Calculated properties

## hexagonal gallium mononitride, Ca replacing Ga, q = -1, defect density 1×10²⁰ cm⁻³, without phonon-carrier scattering, orientational average
HSE06 (partly with r²SCAN force constants) + T-matrix and Boltzmann transport results
remark: the same calculation in r2SCAN missed its lab check on dopants that give free carriers; the defect's scattering is probably a little low
lattice thermal conductivity κL at 200 K: 194 W/mK
lattice thermal conductivity κL at 400 K: 107 W/mK
lattice thermal conductivity κL at 600 K: 75.3 W/mK

## IGZO (No. 160), Mg replacing In, ordered structure, charge state +1, phonon-carrier scattering neglected, defect concentration 1×10²⁰ cm⁻³, directionally averaged
HSE06 (partly with r²SCAN force constants) + T-matrix and Boltzmann transport results
remark: the same calculation in r2SCAN missed its lab check on dopants that give free carriers; the defect's scattering is probably a little low; the real, disordered material conducts heat much less well
lattice thermal conductivity κL at 200 K: 29.8 W/mK
lattice thermal conductivity κL at 400 K: 14.3 W/mK
lattice thermal conductivity κL at 600 K: 9.57 W/mK

## 3C-carborundum, interstitial Al atom, 1E20 defects/cc, defect charge +3, free-carrier scattering off
HSE06 (partly with r²SCAN force constants) + T-matrix and Boltzmann transport results
remark: the same calculation in r2SCAN missed its lab check on dopants that give free carriers; the defect's scattering is probably a little low; may not be converged in the phonon mesh
lattice thermal conductivity κL at 200 K: 475 W/mK
lattice thermal conductivity κL at 400 K: 220 W/mK
lattice thermal conductivity κL at 600 K: 149 W/mK

## alpha-aluminum(III) oxide (No. 167), interstitial Mg atom, q = +2, defect density 1×10²⁰ cm⁻³, without phonon-carrier scattering, orientational average
HSE06 (partly with r²SCAN force constants) + T-matrix and Boltzmann transport results
remark: the same calculation in r2SCAN missed its lab check on dopants that give free carriers; the defect's scattering is probably a little low
lattice thermal conductivity κL at 200 K: 53.6 W/mK
lattice thermal conductivity κL at 400 K: 22.2 W/mK
lattice thermal conductivity κL at 600 K: 14.8 W/mK

## zinc-blende gallium monoarsenide, interstitial Al atom, 1E20 defects/cc, defect charge +3, free-carrier scattering off
HSE06 (partly with r²SCAN force constants) + T-matrix and Boltzmann transport results
remark: the same calculation in r2SCAN missed its lab check on dopants that give free carriers; the defect's scattering is probably a little low
lattice thermal conductivity κL at 200 K: 39.1 W/mK
lattice thermal conductivity κL at 400 K: 21.5 W/mK
lattice thermal conductivity κL at 600 K: 15.1 W/mK

## diamond cubic Si (Fd-3m), interstitial As, charge +1, no free-carrier scattering, 1e20 defects/cm³
PBEsol (partly with r²SCAN force constants) + T-matrix and Boltzmann transport results
remark: the same calculation in r2SCAN missed its lab check on dopants that give free carriers; from a small supercell, whose images affect the defect strongly
lattice thermal conductivity κL at 200 K: 75.9 W/mK
lattice thermal conductivity κL at 400 K: 42.7 W/mK
lattice thermal conductivity κL at 600 K: 30.6 W/mK

## bixbyite diindium trioxide (No. 206), Sb replacing In, In(S6) site, q = +2, without phonon-carrier scattering, n_def = 1e20 cm⁻³
HSE06 (partly with r²SCAN force constants) + T-matrix and Boltzmann transport results
remark: the same calculation in r2SCAN missed its lab check on dopants that give free carriers; the defect's scattering is probably a little low
lattice thermal conductivity κL at 200 K: 20.4 W/mK
lattice thermal conductivity κL at 400 K: 8.94 W/mK
lattice thermal conductivity κL at 600 K: 6.05 W/mK

## zinc-blende GeSi (F-43m), N on Ge's site, ordered model, charge -1, N relaxed off the site, no free-carrier scattering, 1e20 defects/cm³
r²SCAN + T-matrix and Boltzmann transport results
remark: this method missed its lab check on dopants that give free carriers; the real, disordered material conducts heat much less well; its structure depends on the supercell's size
lattice thermal conductivity κL at 200 K: 39.4 W/mK
lattice thermal conductivity κL at 400 K: 25.4 W/mK
lattice thermal conductivity κL at 600 K: 20.2 W/mK

## boron nitride (No. 216), interstitial Ni atom, charge q = 0, n_def = 1×10²⁰ cm⁻³
r²SCAN + T-matrix and Boltzmann transport results
remark: this method missed its lab check; rough, as a distortion around the defect is nearly unstable
lattice thermal conductivity κL at 200 K: 182 W/mK
lattice thermal conductivity κL at 400 K: 190 W/mK
lattice thermal conductivity κL at 600 K: 183 W/mK

## β-gallium sesquioxide, As replacing O, threefold-coordinated O site with two tetrahedral Ga neighbors, +1 charge state, free-carrier scattering neglected, defect concentration 1×10²⁰ cm⁻³, directionally averaged
r²SCAN + T-matrix and Boltzmann transport results
remark: this method missed its lab check on dopants that give free carriers; the defect's scattering is probably a little low
lattice thermal conductivity κL at 200 K: 20.8 W/mK
lattice thermal conductivity κL at 400 K: 10.8 W/mK
lattice thermal conductivity κL at 600 K: 7.43 W/mK

## C (Fd-3m), Ni on C's site, charge +1, 1 unpaired electron, no free-carrier scattering, 1e20 defects/cm³
HSE06 (partly with r²SCAN force constants) + T-matrix and Boltzmann transport results
remark: the same calculation in r2SCAN missed its lab check on dopants that give free carriers; leaves out scattering by the defect's spin or reorientation; rough, as its spin state depends on the k-points; rough, as a distortion around the defect is nearly unstable
lattice thermal conductivity κL at 200 K: 246 W/mK
lattice thermal conductivity κL at 400 K: 363 W/mK
lattice thermal conductivity κL at 600 K: 369 W/mK

## 2H-aluminium nitride, In replacing Al, isotropic average, with 1e20 neutral defects per cm³
HSE06 (partly with r²SCAN force constants) + T-matrix and Boltzmann transport results
remark: the same calculation in r2SCAN missed its lab check
lattice thermal conductivity κL at 200 K: 190 W/mK
lattice thermal conductivity κL at 400 K: 110 W/mK
lattice thermal conductivity κL at 600 K: 78.7 W/mK

## zinc-blende InP (F-43m), W on In's site, charge +1, 2 unpaired electrons, no free-carrier scattering, 1e20 defects/cm³
PBEsol (partly with r²SCAN force constants) + T-matrix and Boltzmann transport results
remark: the same calculation in r2SCAN missed its lab check on dopants that give free carriers; the defect's scattering is probably a little low; leaves out scattering by the defect's spin or reorientation
lattice thermal conductivity κL at 200 K: 37.8 W/mK
lattice thermal conductivity κL at 400 K: 20.4 W/mK
lattice thermal conductivity κL at 600 K: 13.4 W/mK

## monoclinic hafnium(IV) oxide (No. 14), F replacing O, O site with CN = 3, q = -1, defect conc. 1E20/cm3, excl. free-carrier scattering, direction-averaged
PBEsol (partly with r²SCAN force constants) + T-matrix and Boltzmann transport results
remark: the same calculation in r2SCAN missed its lab check on dopants that give free carriers; the defect's scattering is probably a little low; the change in the bonds probably reaches beyond the atoms calculated; the host's anharmonic force constants fit less well than usual; sensitive to a small gap between the defect's levels
lattice thermal conductivity κL at 200 K: 16.8 W/mK
lattice thermal conductivity κL at 400 K: 8.46 W/mK
lattice thermal conductivity κL at 600 K: 5.86 W/mK

## diamond-cubic germanium, Y substitutional, 1E20 defects/cm3 of charge -1, Y relaxes away from the ideal site, phonon scattering by carriers not included
HSE06 (partly with r²SCAN force constants) + T-matrix and Boltzmann transport results
remark: the same calculation in r2SCAN missed its lab check on dopants that give free carriers; from a small supercell, whose images affect the defect strongly; rough, as an atom is too loosely held to be harmonic
lattice thermal conductivity κL at 200 K: 30.2 W/mK
lattice thermal conductivity κL at 400 K: 19.5 W/mK
lattice thermal conductivity κL at 600 K: 14.9 W/mK

## beta-trisilicon tetranitride (No. 176), Zr replacing Si, isotropic average, with 1e20 neutral defects per cm³
r²SCAN + T-matrix and Boltzmann transport results
remark: this method missed its lab check; may not be converged in the phonon mesh; this method makes the pure crystal's conductivity far too high
lattice thermal conductivity κL at 200 K: 91.3 W/mK
lattice thermal conductivity κL at 400 K: 55.3 W/mK
lattice thermal conductivity κL at 600 K: 41.1 W/mK

## MgO (Fm-3m), interstitial Al, charge +3, no free-carrier scattering, 1e20 defects/cm³
PBEsol (partly with r²SCAN force constants) + T-matrix and Boltzmann transport results
remark: the same calculation in r2SCAN missed its lab check on dopants that give free carriers; the defect's scattering is probably a little low
lattice thermal conductivity κL at 200 K: 41.2 W/mK
lattice thermal conductivity κL at 400 K: 25.0 W/mK
lattice thermal conductivity κL at 600 K: 17.8 W/mK

## zinc-blende boron monophosphide, interstitial C atom, q = +1, 1 unpaired spin, defect density 1e20 cm⁻³, without phonon-carrier scattering
HSE06 (partly with r²SCAN force constants) + T-matrix and Boltzmann transport results
remark: the same calculation in r2SCAN missed its lab check on dopants that give free carriers; leaves out scattering by the defect's spin or reorientation; from a small supercell, whose images affect the defect strongly
lattice thermal conductivity κL at 200 K: 328 W/mK
lattice thermal conductivity κL at 400 K: 153 W/mK
lattice thermal conductivity κL at 600 K: 108 W/mK

## wurtzite ZnO (P63mc), interstitial H, charge +1, no free-carrier scattering, 1e20 defects/cm³, averaged over directions
HSE06 (partly with r²SCAN force constants) + T-matrix and Boltzmann transport results
remark: the same calculation in r2SCAN missed its lab check on dopants that give free carriers; the defect's scattering is probably a little low; rough, as an atom is too loosely held to be harmonic
lattice thermal conductivity κL at 200 K: 45.8 W/mK
lattice thermal conductivity κL at 400 K: 23.9 W/mK
lattice thermal conductivity κL at 600 K: 16.1 W/mK

## aluminium antimonide (No. 216), C replacing Al, 1E20 defects/cc, defect charge +1, free-carrier scattering off
r²SCAN + T-matrix and Boltzmann transport results
remark: this method missed its lab check on dopants that give free carriers; the defect's scattering is probably a little low
lattice thermal conductivity κL at 200 K: 45.0 W/mK
lattice thermal conductivity κL at 400 K: 24.5 W/mK
lattice thermal conductivity κL at 600 K: 17.0 W/mK

## cubic boron monoarsenide, Mg replacing B, 1E20 defects/cc, defect charge -1, free-carrier scattering off
r²SCAN + T-matrix and Boltzmann transport results
remark: this method missed its lab check on dopants that give free carriers
lattice thermal conductivity κL at 200 K: 175 W/mK
lattice thermal conductivity κL at 400 K: 109 W/mK
lattice thermal conductivity κL at 600 K: 86.8 W/mK

## wurtzite beryllium monoxide, S replacing O, isotropic average, with 1e20 neutral defects per cm³
HSE06 (partly with r²SCAN force constants) + T-matrix and Boltzmann transport results
remark: the same calculation in r2SCAN missed its lab check
lattice thermal conductivity κL at 200 K: 357 W/mK
lattice thermal conductivity κL at 400 K: 171 W/mK
lattice thermal conductivity κL at 600 K: 116 W/mK